{"formula": "C interstitial at SiO2/4H-SiC interfaces on the two polar faces", "case": "depth 6.1 Å into 4H-SiC measured from interface 2, the (000-1) C face of 4H-SiC facing SiO2, 1 C and 2 Si bonding partners at charge +2, 4 Si at charge -2", "xc": "HSE06", "remark": "one site in one model; a lower state of another sort isn't counted; the defect moves or rebonds away from this site; its depth differs with its charge; this method missed its lab check", "transition level above valence band of 4H-SiC (-1/-2) [eV]": 2.69, "transition level below conduction band of 4H-SiC (-1/-2) [eV]": 0.44}
{"formula": "carbon interstitial (C_i) in the vicinity of the Al2O3–4H-SiC(0001) interface", "case": "C-face (000-1) 4H-SiC/a-Al2O3 interface 2, 4.0 Å on the Al2O3 side, bonded to 1 Al + 2 O in the +2 state and to 5 Al in the -4 state", "xc": "r2SCAN", "remark": "one site in one model; the glass itself may hold the carrier; includes a wider rearrangement of the stack; its depth differs with its charge; the same calculation in HSE06 missed its lab check", "transition level above valence band of 4H-SiC (0/-3) [eV]": 1.91}